Calculated properties

r2SCAN meta-GGA run on amorphous InGaZnO4, Ga atom (bonded to 4 O; 3.39 Å from the defect) at interstitial H (charge -1; as a hydroxyl; nearest metals Ga at 2.6 Å, Zn at 2.6 Å, Zn at 2.7 Å, In at 3.0 Å and Ga at 3.2 Å) (remark: not checked against measurements; a learned potential made the glass; it may ionize in a larger cell; metals trap two of the electrons, and in HSE06 such forms are almost never as stable as charge +1; includes a lasting rearrangement of the glass; without the cell's charged background, about 0.2 eV higher per unit of positive charge; with the core hole its sign may differ) finished: initial-state Ga 1s core-level shift (CLS) from the mean Ga binding energy in the defect-free film = 0.02 eV, initial-state ΔBE(Ga 1s) vs. the same atom without the defect = 0.04 eV